With DFT-r2SCAN, we obtain for amorphous B₂₂Co₆₆Ti₁₂ (remark: a learned potential made the glass) a density of 7.669 g/cm³, a mean coordination of 12.2, a mean bond length of 2.438 Å and a formation energy of -0.100 eV/atom.